Calculated properties

Formula  Symmetry  Method  Remark  Total magnetic moment per atom [μB per atom]
BaSiN2  I-42d  r²SCAN  -  0.0
Co7Ni  P4/nmm  r²SCAN  -  1.7
Eu2Lu4Al5  I4/mmm  r²SCAN  -  1.3
beta-silver sulfide bromide  -  HSE06+D3  -  0.0
HgZnTe2  P-4m2  GGA-PBE  -  0.0
GaAl3O6  R3  r²SCAN  -  0.0
Cs13Fe4O17  P1  r2SCAN+U  the magnetic order is undecided  0.3
strontium iodide (SrI2)  Pnma  r²SCAN  -  0.0
cesium fluoroborate (CsBF4)  Pnma  GGA-PBEsol  -  0.0
SrCuFeS3  Cmcm  r²SCAN  -  0.0
NaTl3Se4  P4/nbm  r²SCAN  -  0.0
LaRuGe  P4/nmm  GGA-PBE  -  0.0